{"formula": "YMgCuZn", "sg": "F4̄3m", "xc": "r2SCAN meta-GGA", "electron occupation of the 4d subshell per yttrium atom": 3.0, "occupied Y 4d band centre relative to EF [eV]": -1.74, "electron occupation of the 3d subshell per copper atom": 9.8, "occupied Cu 3d band centre relative to EF [eV]": -2.82, "electron occupation of the 3d subshell per zinc atom": 9.9, "occupied Zn 3d band centre relative to EF [eV]": -7.28}
{"formula": "Nb₂Fe₃Ge", "sg": "P6₃/mmc", "xc": "r2SCAN meta-GGA", "electric field gradient Vzz at Nb [×10²¹ V/m²]": -3.71, "ηQ(Nb)": 0.00, "Nb quadrupolar coupling constant CQ (absolute value) [MHz]": 28.7, "max. NQR freq. (Nb) [MHz]": 4.79, "electric field gradient Vzz at Fe [×10²¹ V/m²]": -3.96, "ηQ(Fe)": 0.73}
{"formula": "Na3Dy2SbTe6", "sg": "C2/m", "xc": "r2SCAN+rVV10 shifted to the HSE06 gap", "n∞": 2.96, "ε_inf": 8.75, "RI at 589 nm": 3.58, "long-wavelength birefringence": 0.266, "birefringence at 589 nm": 0.584, "direct absorption onset at α = 1 μm⁻¹ [eV]": 2.41}
{"formula": "UOCl₂", "sg": "Pbam", "xc": "r2SCAN+U", "density-of-states mass of conduction electrons [m_0]": 12, "300 K effective density of conduction-band states NC [per cm³]": 1.1e+21, "energy distance to the next-lowest conduction band with the same spin orientation [eV]": 0.00, "energy separation to the opposite-spin conduction band minimum [eV]": 1.03, "hole mass [m_0]": 46, "effective hole mass for density of states calculations [m_0]": 14}
{"formula": "FeRh₁₄Zn", "sg": "Amm2", "xc": "r2SCAN meta-GGA", "net spin moment [Bohr magnetons per atom]": 0.00}
{"formula": "CaAu₁₀In", "sg": "Pmmm", "xc": "r2SCAN meta-GGA", "lightness in the CIE L*a*b* color space": 81, "CIELAB a* (+ red, − green)": 4, "b* coordinate in CIELAB colour space": 5, "CIE 1976 a,b chroma": 7}
{"formula": "CoPd6Zn", "sg": "P4/mmm", "xc": "r2SCAN meta-GGA", "volume dependence of the magnetic moment, ∂ln m/∂ln V": 0.55, "K [GPa]": 172}
{"formula": "Ni₁₂IrGe₃", "sg": "P4/mmm", "xc": "r2SCAN meta-GGA", "G [GPa]": 90.7, "Young's modulus (Y) [GPa]": 239, "Poisson ratio": 0.32, "density [g/cm³]": 10.3, "K [GPa]": 217, "universal anisotropy index A^U": 0.35}